Formula & Symmetry & Case & Method & Remark & Result \\
\hline
the gas-phase oxidative addition Rh(acac) + H2 → RhH2(acac) & - & acac: acetylacetonate & CCSD(T)//ωB97X-D3(BJ) & the same calculation in ωB97M-V missed its lab check on activation energies; a ground state's spin is unsure; a lower saddle may exist; its basis overbinds saddles with such heavy atoms, so the barrier is probably too low & transition-state enthalpy at 298 K (relative to the separated reactants, singlet path, step 2 of 2) -97.5 kJ/mol \\
isolated neutral C–Ru diatomic system & - & lowest electronic state found, head-on collision, by centre-of-mass energy & scalar-relativistic ωB97M-V & not checked against measurements & distance of closest approach (at 1000 eV) 0.4029 Å; distance of closest approach (at 3000 eV) 0.2599 Å \\
Al & Fm-3m, no. 225 & in tension along [211], other stresses relaxed & DFT-r2SCAN & - & distance between the Al-Al neighbours that the load stretches most (at 12.5% tensile strain) 3.075 Å \\
alpha-Al2O3 & R-3c, no. 167 & Na_Al, charge -2, no free-carrier scattering, 1e20 defects/cm³, averaged over directions & r2SCAN + T-matrix and Boltzmann transport & this method missed its lab check on dopants that give free carriers; the defect's scattering is probably a little low & lattice thermal conductivity at 200 K 60.8 W/(m K); lattice thermal conductivity at 400 K 24.2 W/(m K); lattice thermal conductivity at 600 K 15.9 W/(m K) \\
amorphous HfO2 surface with an OH density of 6.7 nm⁻² & - & reaction O-H* + HfI4 → O-HfI3* + HI at a full inhibitor layer of butanethiol (bound by BuSH + OH* → C4H9S* + H2O; 3.3 per nm²), less one molecule per cell,, 1.19 nm² cell & HSE06-D3(BJ)//r2SCAN+rVV10 & not checked against measurements; one patch of a glass that a learned potential made; the separated products may be too high & reaction energy (from the separated reactants to the separated products) -0.76 eV \\
the reaction WCl6(g) + 5 SiH2I2(g) → WSi2(s) + 3 SiCl2(g) + 10 HI(g) & - & - & optB88-vdW//rev-vdW-DF2 & this method missed its lab check, putting depositions too far uphill & electronic reaction energy 6.83 eV; reaction free energy with each gas at 1 bar (200 °C) 1.73 eV; reaction free energy with each gas at 1 bar (300 °C) 0.79 eV; reaction free energy with each gas at 1 bar (400 °C) -0.15 eV \\
NH2/NH-terminated a-Si3N4 (4.3 NH2 nm⁻², 4.3 NH nm⁻²) & - & surface N atom (bonded to H and Si, and to Si of the adsorbate; 0.3 Å below the adsorbate-free surface's top heavy atom) beside reacted SiHMe3 (split into C3H9Si (on N) and H (on Si)), coverage 0.86 per nm² & r2SCAN ΔSCF on r2SCAN+rVV10 geometries & its lab check passed, but had no case like this; one small patch, and a learned potential made the glass; the surface is metastable, as it has a lower form; other products may be lower & core-level N 1s binding energy (from the vacuum level of the adsorbate-free surface, calibrated to one measured line) 401.45 eV; core-level N 1s binding-energy shift (relative to the substrate's own line) 0.43 eV; initial-state part of the N 1s shift (relative to the substrate's own line) 0.04 eV; final-state (screening) part of the N 1s shift (relative to the substrate's own line) 0.39 eV \\
amorphous SiO2 surface with an OH density of 4.1 nm⁻² & - & reaction [C2H3O2]* + MoO2Cl2 → Cl* + [C2H3O2]MoO2Cl at a full inhibitor layer of acetic acid (bound by AcOH + OH* → C2H3O2* + H2O; 3.4 per nm²), 1.45 nm² cell, gas at 10 Pa & transition-state theory on rev-vdW-DF2//r2SCAN+rVV10 & not checked against measurements; a higher saddle may lie on the way; an unconfirmed saddle; one patch of a glass that a learned potential made; the by-product is still bonded; the slab has a lower form; with estimated vibrations & log10 of the net rate per site in s⁻¹, ignoring competing reactions (250 °C) -9.5; log10 of the net rate per site in s⁻¹, ignoring competing reactions (400 °C) -7.5; log10 of the net rate per site in s⁻¹, ignoring competing reactions (550 °C) -6.3 \\